DFT results

- YbCu₂Si₂(100) surface in I4/mmm, 5.9 Å thick film: DFT-r2SCAN (remark: doubtful) surface formation energy 1.63 J/m²
- calcium dioxide, (001)-oriented film, ~14 Å thick, outermost Ca replaced by Ba: HLE16 EA 0.86 eV
- post-perovskite MgGeO3 in Cmcm, Au substituting for Mg, 1 in 6: DFT-PBEsol net spin magnetization integrated over the cell 1 μ_B, maximum site-projected spin moment 0.489 μ_B
- YPd₂ZnGa₂(112̄0) surface in P3̄m1, 8.5 Å thick film: DFT-r2SCAN avg. NN distance r_NN 2.606 Å, distance between the top and bottom atomic planes of the slab 6.745 Å, smallest interatomic separation 2.461 Å
- Sr9In3O2 in P-3: WC density of states within about 0.4 eV of the Fermi energy 0.803 states/eV per atom
- NiCu₃Al(112̄0) surface in R3m, 7.8 Å thick film: DFT-PBEsol net magnetic moment μ 0.06 Bohr magnetons per atom
- CaCoS₂O₈ in C2/m: DFT-r2SCAN lattice parameter a 7.987 Å, b-axis lattice constant 5.239 Å, cell parameter along the c axis 7.073 Å
- LiVSe₂ in R3m: DD-RSH-CAM calculated widest band gap in the vicinity of the Fermi level 0.403 eV, calculated E_gap (HOMO-LUMO) 0.403 eV